Within rev-vdW-DF2, the band of the O-H stretch of OH bonded to Hf (the higher in wavenumber of 2 such; one mode per cell) at the reacting site after the step Hf-O-H* + SiMe3(NMe2) → Hf-O-SiMe3* + HNMe2 (earlier: HfCl4 binds at O-H and loses Cl as HCl, then H2O replaces the grafted group's Cl with OH, releasing HCl (three times)) on Q³ α-cristobalite SiO₂(101) surface (4.9 SiOH nm⁻²) (1.6 nm² supercell) (remark: such values missed their lab check in r2SCAN+rVV10; another conformer than in r2SCAN+rVV10; the product may have lower forms) is found to have a harmonic wavenumber of 3729 cm-1.
Within PBEsol, the band of the symmetric C-H stretch of CH3 bonded to Si (the higher in wavenumber of 2 such; one mode per cell) at the reacting site after the step O-H* + O-SiMe2(NMe2)* → (O)2SiMe2* + HNMe2 (earlier: SiMe2(NMe2)2 binds at O-H and loses NMe2 as HNMe2) on amorphous InGaZnO4 with 6.9 OH per nm² (1.2 nm² cell) (remark: such values missed their lab check in r2SCAN+rVV10; one small patch, and a learned potential made the glass; the product may have lower forms) is found to have a harmonic wavenumber of 2953 cm-1.
A defect pair of N incorporated on the C sublattice and N at an interstitial site in 4H-SiC (P6₃mc, No. 186) (4H polytype, charge +1, Cs symmetry, local vibrational mode: the 2nd highest of 5) was studied in r2SCAN, where its harmonic wavenumber equals 1079 cm-1, its harmonic wavenumber (¹⁵N in place of ¹⁴N at both of the defect's N) equals 1051 cm-1 and its harmonic wavenumber (³⁰Si in place of ²⁸Si at a Si 1.67 Å from the defect's N) equals 1073 cm-1.
Within rev-vdW-DF2, the band of the wag of NH2 bonded to Ge (mixed with the Ge-N stretch of NH2 bonded to Ge; one mode per cell) at the reacting site after the step NH3(g) → NH2* + H* (at the two atoms of one dimer (bare Ge and bare Ge)) on H/Si(001)-(2×1) (fully covered apart from the reacting sites) (2.4 nm² supercell) (remark: the product may have lower forms) is found to have a harmonic wavenumber of 502 cm-1.
Within PBEsol, the band of the bend of NH bonded to two Si (mixed with the wag of CH2 bonded to C and Si; one mode per cell) at the reacting site after the step N-H* + Si(nPr)(OMe)3 → N-Si(nPr)(OMe)2* + MeOH on β-Si₃N₄(0001) with 6.0 NH₂/nm² and 6.0 NH/nm² (1.5 nm² supercell) (remark: such values missed their lab check in r2SCAN+rVV10; the product may have lower forms) is found to have a harmonic wavenumber of 1194 cm-1.
The band of the antisymmetric C-H stretch of CH3 bonded to C (6 modes per cell) at the reacting site after the step SiH3(NiPr2) → SiH3* + NiPr2* on bare Ru(0001) (1.0 nm² cell) was studied in r2SCAN+rVV10 (remark: such values missed their lab check in r2SCAN+rVV10; the product may have lower forms), where its harmonic wavenumber (intensity-weighted mean) equals 3114 cm-1, its anharmonic wavenumber (Morse estimate) equals 2985 cm-1 and its harmonic wavenumber with D in place of H equals 2305 cm-1.
Within PBEsol, the band of the O-H stretch of hydrogen-bonded OH bonded to two Al (the higher in wavenumber of 2 such; one mode per cell) at the reacting site after the step O-H* + O-HfCl3* → (O)2HfCl2* + HCl (earlier: HfCl4 binds at O-H and loses Cl as HCl) on hydroxylated α-Al₂O₃(0001) with a bridging OH density of 15.3 nm⁻² (1.4 nm² supercell) (remark: such values missed their lab check in r2SCAN+rVV10; the product may have lower forms) is found to have a harmonic wavenumber of 3499 cm-1.
The band of the Hf-O stretch of OH bonded to two Hf (mixed with the bend of OH bonded to two Hf; the higher in wavenumber of 2 such; one mode per cell) at the reacting site after the step O-H* + HfBr4 → O-HfBr3* + HBr on hydroxylated monoclinic HfO₂(1̄11) with terminal and bridging OH densities of 2.3 and 2.3 nm⁻² respectively (1.3 nm² supercell) was studied in rev-vdW-DF2 (remark: such values missed their lab check in r2SCAN+rVV10; the product may have lower forms; less sure, as it couples to atoms that were held), where its harmonic wavenumber equals 594 cm-1.
Be on Ga's site next to interstitial F in wurtzite GaN (P63mc) (charge 0, C1 symmetry, local vibrational mode: the 2nd highest of 5) was studied in PBEsol at r2SCAN's lattice (remark: may lie within the host's longitudinal optical band), where its harmonic wavenumber equals 752 cm-1.